Simulation summary

[r²SCAN] Na3AlAs2 [Ibam]: computed largest spacing between adjacent energy levels near the Fermi level = 1.500 eV, computed ε(lowest unoccupied) − ε(highest occupied) = 1.500 eV
[r²SCAN] hexagonal HfCoGe [P6̄2c], Ni substituting for Co (next to 6 Ge and 3 Hf), substituted fraction x = 1/12: N(E) within ~0.4 eV of EF = 0.399 states/eV per atom
[GGA-PBEsol] orthorhombic Ti₅Ta₂Pd [Fmm2], neutral Ti monovacancy (site 1 of 3), 32-atom supercell, elemental reference states: defect formation energy = 1.5 eV
[r²SCAN] TaWS₃Se, Cl substituting for S (site 1 of 3) in a sheet, substituted fraction x = 1/18 (remark: doubtful): vacuum work function = 5.6 eV
[PBEsol+DMFT] rhombohedral SnSb₂Te₄ [R3̄m], Mn substituting for Sb, substituted fraction x = 1/8: largest persistent d-electron local moment in the paramagnet = 4.753 Bohr magnetons, largest instantaneous d-shell magnetic moment = 4.782 Bohr magnetons
[r²SCAN] orthorhombic SrSnO₃ [Cmcm], Bi substituting for Sn, substituted fraction x = 1/6: unit cell dimension a = 3.227 Å, b = 10.83 Å, lattice parameter c = 7.774 Å, average of the 6 shortest interatomic distances from the doping site = 2.239 Å, ΔV/V (per-atom volumes) = 2.632 %
[GGA-PBEsol] tetragonal Sc₂HfIr₉ [P4/mmm], neutral Hf on the Ir site (site 2 of 4), 24-atom supercell: N(E) within ~0.4 eV of EF = 0.775 states/eV per atom
[r2SCAN+D3(BJ)-ATM+SOC] AgCuZnSnSe4 [I-4], Bi substituting for Sn, 1 in 4: ΔE_sub = 1.2 eV